First-principles data

When the reaction O-InEt2* + O3 → O-InEt(OOOEt)* (oxidant's insertion; following O-H* + InEt3 → O-InEt2* + C2H6; the grafted In is bonded to one O and one OH of the surface) on α-cristobalite SiO2(101) with 4.9 single silanols per nm² (1.63 nm² cell) is calculated with HSE06-D3(BJ)//r2SCAN+rVV10 (remark: not checked against measurements; an electron probably moves on adsorption; its electronic state is in doubt; one determinant describes ozone poorly; the surface has already gained unpaired spins), the activation energy from the adsorbed state is 0.28 eV.

We ran HSE06-D3(BJ)//r2SCAN+rVV10 on the etch step (*Si)2(*SiF)SiF → the surface without it + SiF2(g) (SiF2 leaving, with its neighbour's F; doped with As; As in place of a subsurface Si, two bonds from the site) on Si(100)-(2×1):F with one F per dimer atom (computational cell spanning 1.18 nm² in the surface plane) (remark: r2SCAN+rVV10 missed its lab check on barriers; a state is metallic, and so sensitive to the k-mesh; for the first to leave a perfect terrace; for very heavy doping, and the dopant's effect is uncertain by about 0.1 eV; its electronic state is in doubt; the saddle may be that of another motion) and found that its kinetic barrier is 4.02 eV, its activation energy E_a of the reverse reaction from an intermediate is 0.97 eV and its overall E_a (max. rise from any state to a later one, incl. desorption) is 4.30 eV.

When the reaction Si2Cl6(g) + H* → SiCl3* + SiHCl3(g) (exchange with a surface group; the two bonds swap partners) at a surface Ge atom on Ge(110):H (cell cross-section 1.36 nm² parallel to the surface) is calculated with RPBE//r2SCAN+rVV10 (remark: not checked against measurements), the activation energy from the adsorbed state is 3.04 eV, the saddle-point energy relative to the separated reactants is 3.25 eV, the barrier for the back reaction of the adsorbed products is 2.98 eV and the effective energy barrier including the desorption step (largest climb from any state to any later state) is 3.25 eV.